the silicon migration pathway O–Si(IV)–O at the interface between (001) silicon and SiO2 (model A, around site 16, 140° and 162° Si–O–Si angles) was studied in HSE06 (VASP, on relaxed structures, arrangements: 3), where its total-energy change for the migration step equals 1.15 eV.
Ga hopping along Si³⁺-O-Si⁴⁺ in amorphous SiO2 with an oxygen vacancy (across 1: Si-O-Si 115°) was studied in HSE06 (CP2K, on relaxed structures, arrangements: 3, mesh: 1, spin orbit: False), where its total-energy change for the migration step equals 0.140 eV.
O on Sc(0001) was studied in the mean of r2SCAN and BEEF-vdW, where its adsorption energy ΔE_O at θ = 1/4 ML equals -6.50 eV, its incremental adsorption energy of O from 1/4 to 1/2 ML coverage equals -6.46 eV, its adsorption energy E_ads of the O added between 1/2 and 1 ML equals -6.43 eV, its ΔWF at 1/4 ML coverage equals 0.05 eV, its ν(O–surface) at 1/4 ML coverage equals 283 cm^-1 and its energy change ΔE for reversing the order of the top two layers beneath an oxygen adlayer equals 0.00 eV per atom.
Within kinetic Monte Carlo on r2SCAN (VASP), oxygen on Ru_ML/Re(0001) exposed to 14 L O2 at 200 K is found to have an O coverage of 0.40 ML.
a Σ5(210) grain boundary in Cu with C at interstitial site 3 (2-fold supercell) was studied in HSE06 (our DFT code, on a learned potential's structure, mesh ang: 24), where its E_seg per defect equals -0.91 eV and its grain-boundary energy γ_GB equals 0.37 J/m^2.
Within r2SCAN, a (10-12) grain boundary in ruthenium containing a monovacancy at its compressed site is found to have an E_seg per defect of -2.11 eV, a grain-boundary energy γ_GB of 1.651 J/m^2, a grain-boundary free volume of 0.324 Å and a grain boundary specific resistivity of 0.489 fΩ m².
Within r2SCAN, the As-on-Si defect in atomic layer 2 (site 2, next to 4 Si atoms) of the Si/amorphous Mo0.33Si0.67 junction, sample 1 is found to have a ΔV (doped − undoped) of 2.87 Å^3, an energy retained once the dopant has been removed of 0.00074 eV and a residual volume change after dopant removal (absolute value) of 0.20 Å^3.
Within r2SCAN (our DFT code, on a learned potential's structure), a (11-21) GB in Ru with interstitial O at site 1 and with C and S substituting for Ru at the expanded and compressed sites, respectively is found to have a grain boundary specific resistivity of 1.241 fΩ m².